DFT results

## LaCN2Cl (space group #11)
r2SCAN with spin–orbit coupling results
valence-band spin-splitting energy: 0.00 meV
valence-band linear Rashba/Dresselhaus spin-splitting coefficient: 0.00 eV Å
spin splitting of the conduction band: 0.00 meV
coefficient α of the linear-in-k spin splitting in the conduction band: 0.00 eV Å

## Mo2Hg2O7 (space group #2)
r2SCAN with spin–orbit coupling results
valence-band spin-splitting energy: 0.00 meV
valence-band linear Rashba/Dresselhaus spin-splitting coefficient: 0.00 eV Å
spin splitting of the conduction band: 0.00 meV
coefficient α of the linear-in-k spin splitting in the conduction band: 0.00 eV Å

## MgCaK2P2 (space group #72)
r2SCAN with spin–orbit coupling results
valence-band spin-splitting energy: 0.00 meV
valence-band linear Rashba/Dresselhaus spin-splitting coefficient: 0.00 eV Å
spin splitting of the conduction band: 0.00 meV
coefficient α of the linear-in-k spin splitting in the conduction band: 0.00 eV Å

## BiSbF8 (space group #11)
r2SCAN with spin–orbit coupling results
valence-band spin-splitting energy: 0.00 meV
valence-band linear Rashba/Dresselhaus spin-splitting coefficient: 0.00 eV Å
spin splitting of the conduction band: 0.00 meV
coefficient α of the linear-in-k spin splitting in the conduction band: 0.00 eV Å

## Ta2Ba2TeO10 (space group #61)
r2SCAN with spin–orbit coupling results
valence-band spin-splitting energy: 0.00 meV
valence-band linear Rashba/Dresselhaus spin-splitting coefficient: 0.00 eV Å
spin splitting of the conduction band: 0.00 meV
coefficient α of the linear-in-k spin splitting in the conduction band: 0.00 eV Å

## MoO3 (space group #63)
r2SCAN with spin–orbit coupling results
valence-band spin-splitting energy: 0.00 meV
valence-band linear Rashba/Dresselhaus spin-splitting coefficient: 0.00 eV Å
spin splitting of the conduction band: 0.00 meV
coefficient α of the linear-in-k spin splitting in the conduction band: 0.00 eV Å

## InAuSe2 (space group #2)
r2SCAN with spin–orbit coupling results
valence-band spin-splitting energy: 0.00 meV
valence-band linear Rashba/Dresselhaus spin-splitting coefficient: 0.00 eV Å
spin splitting of the conduction band: 0.00 meV
coefficient α of the linear-in-k spin splitting in the conduction band: 0.00 eV Å

## Pb3SrBr8 (space group #166)
r2SCAN with spin–orbit coupling results
valence-band spin-splitting energy: 0.00 meV
valence-band linear Rashba/Dresselhaus spin-splitting coefficient: 0.00 eV Å
spin splitting of the conduction band: 0.00 meV
coefficient α of the linear-in-k spin splitting in the conduction band: 0.00 eV Å